CsRb2AgF6 in P21/c was studied in DFT (r2SCAN), where its formation energy equals -2.31 eV atom⁻¹.
Na2LiAlSb2 in #72 was studied in r²SCAN+rVV10, where its energy separation between the two highest valence bands equals 0.00 eV.
Within r²SCAN + SOC, BaCu2SnSeS3 in #1 is found to have an energy separation of the spin-split valence bands of 0.00 meV, a linear-in-k valence-band spin-splitting parameter of 0.13 eV Å, a SOC-induced conduction-band spin splitting of 0.00 meV and a conduction band spin splitting parameter αc of 0.13 eV Å.
Within DFT (r2SCAN), SrFeAl9 in #194 is found to have a mean atoms-in-molecules (AIM) charge on Sr of 1.33 e, a mean atoms-in-molecules (AIM) charge on Fe of -5.18 e and a mean atoms-in-molecules (AIM) charge on Al of 0.43 e.